Calculated properties

| Compound | Case | Method | Lowest optical phonon frequency at Γ (imaginary shown as negative) [cm⁻¹] |
|---|---|---|---|
| SnSe | sheet, +2.4% biaxial strain in its plane | SevenNet-0 (machine-learned potential) | 41.93 |